Calculated properties

With HSE06 hybrid DFT, we obtain for a neutral missing Ga atom (v_Ga) in GaAgSr2 in P2_1/m (32-site supercell, all Δμ = 0 relative to the elemental phases) (remark: doubtful: it includes the strain energy of another functional's geometry) a ΔEf of 1.02 eV.

With DFT (PBEsol), we obtain for Ga2AlIn2P3S3 in Pmm2 a longitudinal sound velocity vl (polycrystalline) of 4.516 km s⁻¹, a vt (polycrystal) of 2.476 km s⁻¹ and a Debye temperature (elastic) of 289.5 K.